First-principles data

compound; space group; case; theory; IP [eV]
SiNBr; Pbca, No. 61; (100) facet; r2SCAN+rVV10; 6.8
BiOF; Pbcm, No. 57; (100) facet; r²SCAN; 7.0
Sr2TiVN4; P4mm; (110) surface; r²SCAN; 3.4
MgHgNi2O4; P-3m1, No. 164; (01-12) facet; r2SCAN+U; 4.9
NaSbO3; Pm-3m, No. 221; (211) facet; r²SCAN; 6.7
MgTe; P-3m1, No. 164; (0001) facet; r2SCAN+rVV10; 6.0
NaHgAs; Fddd, No. 70; (010) facet; r2SCAN+rVV10; 3.6
chalcopyrite AgGaS2; I-42d, No. 122; (110) facet; r²SCAN; 6.2
Th3Sb3As; R3c, No. 161; (11-20) facet; r2SCAN+rVV10; 4.8
Sr2MgP2; Cmc2_1, No. 36; (130) facet; r2SCAN+rVV10; 3.4
MgHg3Te4; P-43m, No. 215; (100) facet; r2SCAN+rVV10; 5.5
Mn4PtAl2B4O12; I-42m, No. 121; (110) facet; r2SCAN+U; 4.6
MgBe2H6; C2/c; (100) surface; r²SCAN; 7.4
LaZrF7; P2_1, No. 4; (001) facet; r²SCAN; 10.3
FeF3; P2_1/m, No. 11; (100) facet; r2SCAN+U; 10.2
Ra2Ba4Au3Sb3; P-3m1, No. 164; (01-11) facet; r2SCAN+rVV10; 3.1